When MgN₂V (R-3m) is calculated with GGA-PBEsol, the E_form is -1.08 eV/atom.
We ran rVV10 on BCLa₄Pd₂Zn₂ (I4/mmm) and found that its D(E) averaged from about 0.2 eV below to about 0.2 eV above EF is 0.669 states/eV per atom.
We ran HSE06 hybrid DFT on RuTa (P4/nmm) (using the VRu cell parameters) and found that its theoretical E_gap is 0.00 eV.
We ran PET-OMat-S (machine-learned potential) on LaNOSr (R3m) and found that its bulk modulus B0 is 97 GPa.
When AlRh₂Si₂ (P-3m1) (using the Ni₂AlSi₂ cell parameters) is calculated with GGA-PBEsol, the frequency of the lowest Γ-point optical mode (negative values denote imaginary frequencies) is 192.2 cm-1.
When As₂In₅NP₂ (R3m) (-0.8% equibiaxial strain in (0001)) is calculated with r2SCAN meta-GGA, the perpendicular strain ε⊥ along the (0001) normal is 0.474 %.
When Ni2AuCu (Cmmm) is calculated with DFT-LDA, the theoretical E_gap is 0.00 eV.
When Cd2SeTe (Pmmn) is calculated with WC, the D(E) averaged from about 0.2 eV below to about 0.2 eV above EF is 0.103 states/eV per atom.